According to DD-r2SCAN, a vacancy of Si next to a vacancy of Si in diamond cubic Si (Fd-3m) (net spin 0 μB at charge 0 and 1 μB at charge -1) (remark: may be a broken-symmetry spin state; the spin is unsure) has a mass-weighted lattice relaxation ΔQ between the 0 and -1 charge states of 3.29 amu^½ Å and a peak atomic displacement for the 0/-1 charge-state pair of 0.24 angstrom.

At the HISS level, a phosphorus-site vacancy in ZB InP (net spin 0 μB at charge +1 and 1 μB at charge 0) (remark: one charge is never the lowest (negative U)) shows a mass-weighted lattice relaxation ΔQ between the +1 and 0 charge states of 6.28 amu^½ Å and a peak atomic displacement for the +1/0 charge-state pair of 0.53 angstrom.

At the HSE level, an O vacancy near the interface of amorphous HfO2 on amorphous InGa3Zn2O8 (4.4 Å into the amorphous HfO2 from interface 1, at a site bonded to 3 Hf) (remark: one site in one model; one charge is only metastable; the defect moves or rebonds away from this site; a lower structure may be missing; this method missed its lab check; includes rebonding) shows a 1D configuration coordinate offset ΔQ, charge states +2/0 of 22.1 amu^½ Å.

At the DD-r2SCAN level, hydrogen at an interstitial site in 4H-SiC (P63mc) (net spin 1 μB at charge 0 and 0 μB at charge -1, in a metastable form at charge -1) (remark: one charge is never the lowest (negative U)) shows a mass-weighted lattice relaxation ΔQ between the 0 and -1 charge states of 1.11 amu^½ Å and a peak atomic displacement for the 0/-1 charge-state pair of 0.16 angstrom.

According to HSE, germanium substituting for zirconium in m-ZrO2 (net spin 0 μB at charge 0 and 1 μB at charge -1) (remark: one charge is never the lowest (negative U)) has a mass-weighted lattice relaxation ΔQ between the 0 and -1 charge states of 4.56 amu^½ Å and a peak atomic displacement for the 0/-1 charge-state pair of 0.53 angstrom.

According to DD-r2SCAN, sodium substituting for hafnium in monoclinic HfO2 (P21/c) (net spin 2 μB at charge +1 and 1 μB at charge 0) (remark: the same atoms are lower as another defect) has a mass-weighted lattice relaxation ΔQ between the +1 and 0 charge states of 4.92 amu^½ Å and a peak atomic displacement for the +1/0 charge-state pair of 0.61 angstrom.

At the HISS level, Os on Si's site in α-quartz SiO2 (P3221) (net spin 2 μB at charge -2 and 3 μB at charge -3) (remark: an unsure charge correction) shows a mass-weighted lattice relaxation ΔQ between the -2 and -3 charge states of 4.07 amu^½ Å and a peak atomic displacement for the -2/-3 charge-state pair of 0.36 angstrom.

At the HSE level, cobalt at an interstitial site in alpha-Al2O3 (net spin 2 μB at charge +3 and 3 μB at charge +2, in a metastable form at charge +3) (remark: a lower electronic state was found) shows a mass-weighted lattice relaxation ΔQ between the +3 and +2 charge states of 1.28 amu^½ Å and a peak atomic displacement for the +3/+2 charge-state pair of 0.12 angstrom.

According to DD-r2SCAN, silicon substituting for nitrogen in wurtzite GaN (P63mc) (net spin 0 μB at charge +3 and 1 μB at charge +2) (remark: it has rearranged away from the named sites; one charge is never the lowest (negative U); the same atoms are lower as another defect) has a mass-weighted lattice relaxation ΔQ between the +3 and +2 charge states of 2.82 amu^½ Å and a peak atomic displacement for the +3/+2 charge-state pair of 0.19 angstrom.

According to HSE, an O vacancy near the interface of m-HfO2(001) on a-SiO2 (3.5 Å into the amorphous SiO2 from interface 2, at a site bonded to 2 Si) (remark: one site in one model; a metastable level; includes a wider rearrangement of the stack; this method missed its lab check; includes rebonding) has a 1D configuration coordinate offset ΔQ, charge states +2/+1 of 19.2 amu^½ Å.

At the r²SCAN level, chromium substituting for gallium in InGaZnO4 (P2/m) (with its cations ordered, net spin 2 μB at charge +1 and 3 μB at charge 0) shows a mass-weighted lattice relaxation ΔQ between the +1 and 0 charge states of 2.85 amu^½ Å and a peak atomic displacement for the +1/0 charge-state pair of 0.17 angstrom.

At the DD-r2SCAN level, a gallium-site vacancy in zinc-blende GaAs (net spin 3 μB at charge 0 and 2 μB at charge -1) (remark: the spin is unsure) shows a mass-weighted lattice relaxation ΔQ between the 0 and -1 charge states of 3.61 amu^½ Å and a peak atomic displacement for the 0/-1 charge-state pair of 0.28 angstrom.

According to HSE, germanium substituting for aluminum in 2H-AlN (net spin 1 μB at charge 0 and 0 μB at charge -1) (remark: one charge is never the lowest (negative U)) has a mass-weighted lattice relaxation ΔQ between the 0 and -1 charge states of 4.08 amu^½ Å and a peak atomic displacement for the 0/-1 charge-state pair of 0.76 angstrom.

At the DD-r2SCAN level, cobalt substituting for silicon in zinc-blende Si0.5Ge0.5 (an ordered alloy, net spin 1 μB at charge 0 and 2 μB at charge -1) (remark: may be a broken-symmetry spin state) shows a mass-weighted lattice relaxation ΔQ between the 0 and -1 charge states of 1.82 amu^½ Å and a peak atomic displacement for the 0/-1 charge-state pair of 0.08 angstrom.

At the HSE level, antisite nitrogen on the silicon sublattice in β-Si3N4 (net spin 1 μB at charge 0 and 0 μB at charge -1, in a metastable form at charge -1) shows a mass-weighted lattice relaxation ΔQ between the 0 and -1 charge states of 1.32 amu^½ Å and a peak atomic displacement for the 0/-1 charge-state pair of 0.24 angstrom.

At the HSE level, an O vacancy near the interface of HfO2/SiO2 on the Si(110) substrate (3.5 Å into the amorphous HfO2 from interface 2, the first interface of SiO2 with HfO2, at a site bonded to 3 Hf) (remark: one site in one model; one charge is only metastable; the glass itself may hold the carrier; the defect moves or rebonds away from this site; a lower structure may be missing; this method missed its lab check; includes rebonding) shows a 1D configuration coordinate offset ΔQ, charge states +2/+1 of 8.2 amu^½ Å.

According to DD-r2SCAN, platinum substituting for hafnium in ordered Hf0.5Zr0.5O2 (Pc) (net spin 1 μB at charge -1 and 0 μB at charge -2, in a metastable form at charge -1) has a mass-weighted lattice relaxation ΔQ between the -1 and -2 charge states of 2.90 amu^½ Å and a peak atomic displacement for the -1/-2 charge-state pair of 0.44 angstrom.

According to HSE, H interstitial (H_i) near the interface, o-Hf0.5Zr0.5O2(100) on a-SiO2 (2.7 Å into the amorphous SiO2 from interface 2, bonded to 1 O at charge +1, bonded to 1 Si + 1 Zr at charge -1) (remark: one site in one model; its depth differs with its charge; this method missed its lab check; includes rebonding) has a 1D configuration coordinate offset ΔQ, charge states +1/-1 of 10.1 amu^½ Å.

At the HISS level, phosphorus substituting for oxygen in bixbyite In2O3 (net spin 1 μB at charge +2 and 0 μB at charge +1) (remark: it has rearranged away from the named sites; one charge is never the lowest (negative U)) shows a mass-weighted lattice relaxation ΔQ between the +2 and +1 charge states of 2.72 amu^½ Å and a peak atomic displacement for the +2/+1 charge-state pair of 0.14 angstrom.

According to HSE, missing O atom near the interface of amorphous Al2O3 with amorphous SiO2 (5.2 Å into the amorphous Al2O3 from interface 1, at a site bonded to 4 Al) (remark: one site in one model; the glass itself may hold the carrier; not converged with the cell's size; this method missed its lab check; includes rebonding) has a 1D configuration coordinate offset ΔQ, charge states 0/-2 of 12.7 amu^½ Å.

According to HSE, interstitial H near the interface in model 2 of a-SiO2 on a-InGaZnO4 (5.0 Å into the amorphous SiO2 from interface 2, bonded to 1 O at charge +1, bonded to 1 Si at charge -1) (remark: one site in one model; one charge is only metastable; this method missed its lab check; includes rebonding) has a 1D configuration coordinate offset ΔQ, charge states +1/-1 of 11.6 amu^½ Å.

At the HSE level, Ga on Hf's site near the interface of amorphous HfO2 on amorphous InGaZn4O7 (6.1 Å into the amorphous HfO2 from interface 1, at a site bonded to 7 O) (remark: one site in one model; includes a wider rearrangement of the stack; this method missed its lab check; includes rebonding) shows a 1D configuration coordinate offset ΔQ, charge states +1/-1 of 16.1 amu^½ Å.